Simulation summary

| Formula | Symmetry | Case | Theory | Remark | Result | expt. |
|---|---|---|---|---|---|---|
| Ta₂In₂C | R-3m | - | PBEsol | - | lowest Γ-point phonon frequency excluding acoustic modes (imaginary reported as negative) 55.92 1/cm | - |
| Rb3KSr2Pb2 | Pm | - | PBEsol | - | atomic volume 51 Å³ per atom | - |
| CoAg2Cu2 | I4/mmm | - | r2SCAN | - | atomic volume 14 Å³ per atom | - |
| PdCuSn₄ | P4/mmm | +1.5% uniaxial strain along [001], other dimensions held | PBEsol | - | electronic density of states near the Fermi level (within about 0.2 eV) 0.357 states/eV per atom; strain energy per atom 1.826 meV atom⁻¹; uniaxial stress (tension positive) 1.715 GPa | - |
| RuAgF₆ | P-31c | at 10 GPa | PBEsol | - | calculated band gap 0.2 eV | - |
| Al₆BAs₇ | R3m | - | PET-OMat-S (machine-learned potential) | without LO-TO splitting | highest phonon wavenumber at q = 0 (without LO–TO splitting) 612 1/cm | - |
| Nb₃CuFe₂ | P4/mmm | - | PBEsol | doubtful: it relaxed to a cell whose proportions differ from the given one's by over 8% | atomic volume 14 Å³ per atom | - |
| HfCu₄Cd | F-43m | - | MACE-MPA-0 (machine-learned potential) | - | atomic volume 14 Å³ per atom | - |
| FePtPdNi | P2/m | - | MACE-MPA-0 (machine-learned potential) | - | bulk modulus K 198 GPa | - |
| HfCo₃B₂ | P6/mmm | on the lattice of VCo3B2 | r2SCAN | - | net magnetization 0.0 Bohr magnetons per atom | - |
| Au₂Ag₂Ga | P4/mbm | -2% uniaxial strain along [110] | r2SCAN+rVV10 | - | calculated band gap 0.0 eV | - |
| LaLuO3 | Pnma | -1.2% biaxial strain in the (100) plane | HSE06@PBE | doubtful: a single step from semilocal orbitals may not be sound here | calculated minimum direct energy gap 7.511 eV | unstrained LaLuO3 (perovskite, Pnma): optical gap = 5.6 eV |
| spinel ZnTi₂O₄ | - | +2% biaxial strain in the (111) plane | GFN1-xTB (tight binding) | - | atomic volume 10 Å³ per atom | - |
| Hf2In2C | R-3m | - | PBEsol | - | formation energy per atom -0.6 eV per atom | - |
| FePt₆Ni | P4/mmm | +2% biaxial strain in the (001) plane, other dimensions held | PBEsol+SOC | - | electronic density of states near the Fermi level (within about 0.2 eV) 1.217 states/eV per atom; largest local magnetic moment (spin contribution) 3.166 μB; largest single-atom μ_orb (magnitude) 0.098 μB | - |
| ZrPdSi | P-62m | - | PBEsol | - | bulk modulus K 175 GPa | - |